Computed values

CdAlBiTe (Pmn21); r2SCAN; net spin moment: 0.0 Bohr magnetons per atom
YS2 (P2_1/c); HSE06; net spin moment: 0.0 Bohr magnetons per atom
Pr3AsSe2 (P-3m1); r2SCAN (remark: 4f moments left out); net spin moment: 0.0 Bohr magnetons per atom
CsZr2(AsO4)3 (R-3c); HSE06; net spin moment: 0.0 Bohr magnetons per atom
InAlTe3 (Cc); HSE06; net spin moment: 0.0 Bohr magnetons per atom
MgPd2In2 (P-3m1); optB86b-vdW; net spin moment: 0.0 Bohr magnetons per atom
Sc4Co3Ru (P4/mmm); r2SCAN; net spin moment: 0.0 Bohr magnetons per atom
SrNi4O8 (R-3m); r2SCAN+U; net spin moment: 0.0 Bohr magnetons per atom
pyrochlore Y2Hf2O7 (Fd-3m); r2SCAN+rVV10; net spin moment: 0.0 Bohr magnetons per atom
ZnMoO4 (P2/c); r2SCAN+rVV10; net spin moment: 0.0 Bohr magnetons per atom
Na5Cu3(HAsO4)(AsO4)3 (P1); r2SCAN+U; net spin moment: 0.0 Bohr magnetons per atom
Fe5Ge (P-3m1); r2SCAN; net spin moment: 2.1 Bohr magnetons per atom
tetragonal Ba2MgSi2O7; r2SCAN; net spin moment: 0.0 Bohr magnetons per atom
Fe3RhAs8 (P2/m); r2SCAN; net spin moment: 0.0 Bohr magnetons per atom
A15 Ta3Sn; r2SCAN; net spin moment: 0.0 Bohr magnetons per atom
K3HoSi2O7 (P6_3/mcm); PBE0 (remark: 4f moments left out); net spin moment: 0.0 Bohr magnetons per atom
Ca3Cu2(AsO4)4 (P1); r2SCAN+U; net spin moment: 0.0 Bohr magnetons per atom
HoSc4Mg5 (P4/mmm); r2SCAN (remark: 4f moments left out; the magnetic order is undecided); net spin moment: 0.0 Bohr magnetons per atom
Mg3Nb2O8 (C2/c); r2SCAN+U; net spin moment: 0.0 Bohr magnetons per atom
Fe4CoAl (P4/mmm); r2SCAN; net spin moment: 2.0 Bohr magnetons per atom
TmY15O24 (C2); r2SCAN (remark: 4f moments left out); net spin moment: 0.0 Bohr magnetons per atom
La3Ga5SiO14 (P3); r2SCAN; net spin moment: 0.0 Bohr magnetons per atom
ordered MoTe0.5Se1.5 (P3m1); HSE06+D3; net spin moment: 0.0 Bohr magnetons per atom
CuInSnSe4 (Imma); r2SCAN; net spin moment: 0.0 Bohr magnetons per atom
Hf(CN2)2 (Pbcn); r2SCAN+rVV10; net spin moment: 0.0 Bohr magnetons per atom
La2In3Bi3 (Pmmm); r2SCAN+rVV10; net spin moment: 0.0 Bohr magnetons per atom
Ba5Si8O21 (C2/c); r2SCAN0; net spin moment: 0.0 Bohr magnetons per atom
Pr5GeSi2 (I4/mcm); r2SCAN (remark: 4f moments left out); net spin moment: 0.1 Bohr magnetons per atom
Y6C2N (C2/m); r2SCAN; net spin moment: 0.1 Bohr magnetons per atom
ScNi2In (Fm-3m); r2SCAN; net spin moment: 0.0 Bohr magnetons per atom
Mg2Co3O8 (P-1); r2SCAN+U; net spin moment: 0.0 Bohr magnetons per atom
LiTi4O8 (Cm); r2SCAN (remark: the magnetic order is undecided); net spin moment: 0.1 Bohr magnetons per atom